DFT results

compound, space group, system, functional, remark, result
α-Al₂O₃, -, "tellurium atom occupying an oxygen lattice site, total magnetization (μB): 0 for q = +4, 1 for q = +3", HSE06, it has rearranged away from the named sites; one charge is never the lowest (negative U); an unsure charge correction; such energies were too low in their lab check, vertical emission energy if radiative (electron capture at charge +4) 3.12 eV; vertical photoionization energy (electron release from charge +3) 6.27 eV; vertical emission energy if radiative (hole capture at charge +3) 1.85 eV; vertical photoionization energy (hole release from charge +4) 4.99 eV
w-AlN, -, "antimony atom occupying a nitrogen lattice site, total magnetization (μB): 0 for q = +6, 1 for q = +5", r2SCAN, one charge is never the lowest (negative U); an unsure charge correction; such energies were too low in their lab check, vertical emission energy if radiative (electron capture at charge +6) 3.64 eV; vertical photoionization energy (hole release from charge +6) 1.26 eV
zinc-blende CdTe, F-43m, "Mo on Cd's site, net spin 3 μB at charge +1 and 4 μB at charge 0", HSE06, such energies were too low in their lab check, vertical emission energy if radiative (electron capture at charge +1) 0.33 eV; vertical photoionization energy (electron release from charge 0) 0.94 eV; vertical emission energy if radiative (hole capture at charge 0) 0.57 eV; vertical photoionization energy (hole release from charge +1) 1.18 eV
diamond cubic Si, Fd-3m, "substitutional nitrogen impurity paired with nickel in an interstitial position, total magnetization (μB): 1 for q = 0, 0 for q = -1", r2SCAN, such energies were too low in their lab check, vertical emission energy if radiative (electron capture at charge 0) 0.35 eV; vertical photoionization energy (electron release from charge -1) 0.56 eV; vertical emission energy if radiative (hole capture at charge -1) 0.21 eV; vertical photoionization energy (hole release from charge 0) 0.42 eV
zinc-blende Si₀.₅Ge₀.₅, -, "iridium atom occupying a silicon lattice site, ordered alloy, total magnetic moment 0 μB for q = +1 and 1 μB for q = 0", r2SCAN, such energies were too low in their lab check, vertical emission energy if radiative (electron capture at charge +1) 0.36 eV; vertical photoionization energy (electron release from charge 0) 0.48 eV; vertical emission energy if radiative (hole capture at charge 0) 0.30 eV; vertical photoionization energy (hole release from charge +1) 0.42 eV
alpha-Ge, -, "phosphorus–vacancy pair (E center), total magnetization (μB): 1 for q = -2, 0 for q = -3", HISS, such values missed their lab check, vertical emission energy if radiative (electron capture at charge -2) 0.11 eV; vertical photoionization energy (electron release from charge -3) 0.35 eV; vertical emission energy if radiative (hole capture at charge -3) 0.71 eV; vertical photoionization energy (hole release from charge -2) 0.95 eV
ordered Hf₀.₅Zr₀.₅O₂, Pc, "iron atom occupying a hafnium lattice site, total magnetization (μB): 5 for q = +1, 6 for q = 0", r2SCAN, the same atoms are lower as another defect; the spin is unsure; a lower electronic state was found; such energies were too low in their lab check, vertical emission energy if radiative (electron capture at charge +1) 2.81 eV
hexagonal La₂O₃, -, "vanadium atom occupying a lanthanum lattice site, total magnetization (μB): 2 for q = 0, 3 for q = -1", DD-r2SCAN, the host also self-traps holes; such values missed their lab check, vertical emission energy if radiative (hole capture at charge -1) 2.26 eV
rock-salt MgO, -, "chromium atom occupying a magnesium lattice site, total magnetization (μB): 2 for q = +2, 3 for q = +1", DD-r2SCAN, such values missed their lab check, vertical emission energy if radiative (electron capture at charge +2) 6.23 eV; vertical photoionization energy (hole release from charge +2) 2.39 eV
rutile TiO₂, P4₂/mnm, "rhodium atom occupying a titanium lattice site, total magnetization (μB): 3 for q = +2, 2 for q = +1", DD-r2SCAN, depends on the cell's size; such values missed their lab check, vertical emission energy if radiative (electron capture at charge +2) 2.14 eV
InGaZnO₄, P2/m, "aluminum atom occupying a gallium lattice site paired with a missing zinc atom, cation-ordered structure, total magnetic moment 1 μB for q = -1 and 0 μB for q = -2", DD-r2SCAN, one charge is never the lowest (negative U); such values missed their lab check, vertical emission energy if radiative (electron capture at charge -1) 0.73 eV; vertical photoionization energy (electron release from charge -2) 3.35 eV; vertical emission energy if radiative (hole capture at charge -2) 0.73 eV; vertical photoionization energy (hole release from charge -1) 3.35 eV
wurtzite GaN, P6₃mc, "lithium atom occupying a gallium lattice site paired with a zinc atom occupying a gallium lattice site, total magnetization (μB): 1 for q = -2, 0 for q = -3", DD-r2SCAN, the pair isn't bound at some charges; such values missed their lab check, vertical emission energy if radiative (electron capture at charge -2) 0.63 eV; vertical photoionization energy (electron release from charge -3) 2.05 eV; vertical emission energy if radiative (hole capture at charge -3) 1.64 eV; vertical photoionization energy (hole release from charge -2) 3.06 eV
zinc-blende GaAs, F-43m, "arsenic antisite on the gallium site paired with a missing gallium atom, total magnetization (μB): 1 for q = 0, 0 for q = -1", HSE06, such energies were too low in their lab check, vertical emission energy if radiative (electron capture at charge 0) 0.81 eV; vertical photoionization energy (hole release from charge 0) 0.53 eV
cubic GaP, -, "phosphorus self-interstitial, total magnetization (μB): 1 for q = 0, 0 for q = -1", HISS, such values missed their lab check, vertical emission energy if radiative (electron capture at charge 0) 0.70 eV; vertical photoionization energy (electron release from charge -1) 1.41 eV; vertical emission energy if radiative (hole capture at charge -1) 1.13 eV; vertical photoionization energy (hole release from charge 0) 1.85 eV
m-HfO₂, -, "strontium atom occupying a hafnium lattice site paired with a missing oxygen atom, O site with Hf coordination number 3 and average bond distance 2.08 Å, supercell moment 0 μB for charge +2, 1 μB for charge +1, metastable atomic arrangement for charge +1", r2SCAN, one charge is never the lowest (negative U); such energies were too low in their lab check, vertical emission energy if radiative (electron capture at charge +2) 0.47 eV; vertical photoionization energy (electron release from charge +1) 2.76 eV
cubic Y₂O₃, Ia-3, "copper atom occupying an yttrium lattice site, Y site with O coordination number 6 and average bond distance 2.28 Å, supercell moment 2 μB for charge 0, 1 μB for charge -1, metastable atomic arrangement for charge -1", HISS, such values missed their lab check, vertical emission energy if radiative (electron capture at charge 0) 3.32 eV; vertical photoionization energy (electron release from charge -1) 5.83 eV
α-quartz SiO₂, -, "carbon atom occupying an oxygen lattice site paired with a missing oxygen atom, total spin moment of 1 μB in the +3 charge state and 0 μB in the +2 charge state, with a metastable structure in the +2 charge state", HSE06, one charge is never the lowest (negative U); the pair isn't bound at some charges; an unsure charge correction; such energies were too low in their lab check, vertical emission energy if radiative (electron capture at charge +3) 3.43 eV; vertical photoionization energy (hole release from charge +3) 4.40 eV
4H-SiC, -, "chlorine atom occupying a carbon lattice site paired with a vanadium atom occupying a silicon lattice site, on the quasi-cubic site of C and the quasi-cubic site of Si, net spin 2 μB at charge +2 and 3 μB at charge +1", DD-r2SCAN, the spin is unsure; such values missed their lab check, vertical emission energy if radiative (electron capture at charge +2) 0.75 eV; vertical photoionization energy (electron release from charge +1) 1.90 eV; vertical emission energy if radiative (hole capture at charge +1) 1.60 eV; vertical photoionization energy (hole release from charge +2) 2.75 eV
monoclinic ZrO2, P21/c, "Sb on Zr's site, net spin 1 μB at charge 0 and 0 μB at charge -1", r2SCAN, one charge is never the lowest (negative U); such energies were too low in their lab check, vertical emission energy if radiative (electron capture at charge 0) 0.91 eV; vertical photoionization energy (electron release from charge -1) 2.98 eV
cassiterite (SnO₂), -, "rhenium atom occupying a tin lattice site, total magnetization (μB): 0 for q = +3, 1 for q = +2", r2SCAN, one charge would lose its carrier to a band; such energies were too low in their lab check, vertical emission energy if radiative (electron capture at charge +3) 1.17 eV; vertical photoionization energy (hole release from charge +3) 0.61 eV
cubic Sc₂O₃, -, "nitrogen atom occupying an oxygen lattice site, total magnetization (μB): 1 for q = 0, 0 for q = -1", r2SCAN, such energies were too low in their lab check, vertical emission energy if radiative (electron capture at charge 0) 1.89 eV; vertical photoionization energy (electron release from charge -1) 3.96 eV; vertical emission energy if radiative (hole capture at charge -1) 0.47 eV; vertical photoionization energy (hole release from charge 0) 2.54 eV
2H-WS₂, P6₃/mmc, "hydrogen in an interstitial position, total magnetization (μB): 1 for q = 0, 0 for q = -1", HSE06, such energies were too low in their lab check, vertical emission energy if radiative (electron capture at charge 0) 0.22 eV; vertical photoionization energy (electron release from charge -1) 0.47 eV; vertical emission energy if radiative (hole capture at charge -1) 1.05 eV; vertical photoionization energy (hole release from charge 0) 1.29 eV
cubic BN, -, "nitrogen self-interstitial, total magnetization (μB): 2 for q = +1, 1 for q = 0", HISS, such values missed their lab check, vertical emission energy if radiative (electron capture at charge +1) 3.78 eV; vertical photoionization energy (electron release from charge 0) 5.16 eV; vertical emission energy if radiative (hole capture at charge 0) 1.49 eV; vertical photoionization energy (hole release from charge +1) 2.87 eV
rutile GeO₂, P4₂/mnm, "missing germanium atom, total magnetization (μB): 2 for q = 0, 1 for q = -1", r2SCAN, the same atoms are lower as another defect; the spin is unsure; such energies were too low in their lab check, vertical emission energy if radiative (electron capture at charge 0) 0.67 eV; vertical photoionization energy (electron release from charge -1) 2.41 eV; vertical emission energy if radiative (hole capture at charge -1) 0.09 eV; vertical photoionization energy (hole release from charge 0) 1.84 eV